{"compound": "wurtzite AlN", "space_group": "P63mc", "system": "Ca on Al's site next to interstitial H, charge -1, spin 1/2, about Cs symmetry", "method": "r²SCAN on HSE06 geometries", "remark": "this charge is never the stable one", "total spin population on the Al atoms [electrons]": 0.07, "total spin population on the Ca atoms [electrons]": 0.00, "total spin population on the H atoms [electrons]": 0.48, "total spin population on the N atoms [electrons]": 0.45}
{"compound": "alpha-Al2O3", "space_group": "R-3c", "system": "Y on Al's site next to a vacancy of Al, charge 0, spin 1/2, about C1 symmetry", "method": "DD-PBE0 on HSE06 geometries", "remark": "a lower, rearranged state exists", "total spin population on the Al atoms [electrons]": -0.02, "total spin population on the O atoms [electrons]": 1.02, "total spin population on the Y atoms [electrons]": 0.00}